First-principles data

At the HSE level, interstitial Ta (Taᵢ) in silicon-I (charge +2, spin 3/2, about Td symmetry, nucleus: Ta with 10 Si at 2.49 to 2.79 Å, part of the defect and with the most spin) (remark: transition-metal guests' couplings missed their lab check; sensitive to the k-mesh; much of the isotropic part may be the PAW potential's error; the PAW potential made test molecules' isotropic parts too large; the orbital term is left out, and may be large; the isotropic part lacks core polarization; in a test radical the isotropic part was over 25% off the all-electron value) shows an A(¹⁸¹Ta) principal component (smallest in magnitude) of -97.1 MHz, a principal ¹⁸¹Ta HFCC (second largest in magnitude) of -97.1 MHz and a tantalum-181 principal hyperfine parameter of greatest magnitude of -97.1 MHz. According to LAK with a full core hole on r2SCAN geometries, an O atom (neighbours Zn at 1.97 Å (which has 4 O), In at 2.17 Å (6 O), In at 2.17 Å (6 O), In at 2.22 Å (5 O)) in amorphous In-Zn oxide (In:Zn = 1:1) (defect-free, quenched sample 3, 1 eV broadening, energy scale calibrated to ZnO's measured peak) (remark: not checked against measurements; a learned potential made the glass) has an O K-edge σ_abs at peak 1 of 2 of 0.92 Mb and a σ_abs at O K-edge peak 2 of 2 of 0.78 Mb. According to PBE0-D3(BJ), the gas-phase reaction BH2(NEt2) → BH(NEt2) + H (remark: not checked against measurements) has a BDE at 298 K of 425.8 kJ/mol and a reaction entropy at 298 K and 1 bar of 125 J/(mol K). At the ωB97M-V/SMD//B3LYP-D4 level, rupture of the silicon–oxygen bond of the low-k organosilicate model compound Si(CH₃)₂(OH)-OSi(OH)₃ by the OH⁻ anion in an aqueous medium (plus 3 explicit H2O, etchant conc. 1 M, proceeding associatively) (remark: this method missed its lab check) shows a G_rel of the reactant complex (RC) at 25 °C, with the infinitely separated reactants set to zero of -24.4 kJ/mol, a ΔG‡(TS1) vs. separated reactants (Si–O formation, 25 °C) of 49.8 kJ/mol, a ΔG of the adduct intermediate with respect to the separate reactants at 25 °C of 40.9 kJ/mol, a Gibbs free energy change ΔG on going from the separated reactants to the second TS (Si–O scission) at 25 °C of 52.7 kJ/mol and a Gibbs energy ΔG of the post-reactive complex relative to the reactants at infinite separation (25 °C) of -3.6 kJ/mol.